Simulation summary

Task: estimate the r2SCAN result for GaMg4Si3 in Pmm2.
Answer: mean interband ε2 from 800 to 2500 nm 13

Q: What does r2SCAN give for Zn2Cu8Mg in Immm?
A: The absorption of a small sphere in water (400 to 700 nm) is 28 μm²/μm³ and the absorption of a small sphere in water (700 to 1350 nm) is 1.1 μm²/μm³.

Task: estimate the r2SCAN result for Ga5Ag3Sr2 in Ibam.
Answer: field gradient Vzz (Sr) 2.12 ×10²¹ V/m², field gradient's asymmetry (Sr) 0.23, quadrupole coupling size (Sr) 15.6 MHz and highest NQR line (Sr) 2.59 MHz

Q: What does r2SCAN give for PdBaF5 in C2/c?
A: The field gradient Vzz (Ba) is -3.51 ×10²¹ V/m², the field gradient's asymmetry (Ba) is 0.12, the quadrupole coupling size (Ba) is 20.1 MHz and the highest NQR line (Ba) is 10.1 MHz.

Q: What does r2SCAN give for In9Ag2Ba3 in Immm?
A: The mean Bader basin volume (Ba) is 28.0 Å³, the mean Bader basin volume (Ag) is 25.4 Å³ and the mean Bader basin volume (In) is 29.0 Å³.

Q: What does r2SCAN+rVV10 give for LaCa3Se4 in Cmmm?
A: The interband ε2 (0.5 eV) is 0.08, the interband ε2 (0.75 eV) is 0.23, the interband ε2 (1 eV) is 1.5, the interband ε2 (1.25 eV) is 0.58, the interband ε2 (1.5 eV) is 0.75 and the interband ε2 (2 eV) is 0.57.

Q: What does r2SCAN + SOC give for C4H7AgN2O3 in C222_1?
A: The valence spin splitting is 0.00 meV and the conduction spin splitting is 2 meV.

Task: estimate the r2SCAN shifted to the HSE06 gap result for ScCuBa2O4 in P4/mmm.
Answer: refractive index at 589 nm (across c) 2.09 and refractive index at 589 nm (along c) 2.11

Q: What does r2SCAN+rVV10 give for Cm6IrCl11 in C2/m?
A: The volume is 25.5 Å³ per atom.

Task: estimate the HSE06 result for V3Te2Se2 in C2/m.
Answer: calculated band gap 0.34 eV

Task: estimate the r2SCAN+U+rVV10 result for VMg2Cl6 in C2/m.
Answer: mean Bader basin volume (Mg) 5.4 Å³, mean Bader basin volume (V) 11.3 Å³ and mean Bader basin volume (Cl) 29.2 Å³

Q: What does r2SCAN give for La3Pd4Zn7 in C2/m?
A: The elastic constant (C46) is 5.2 GPa.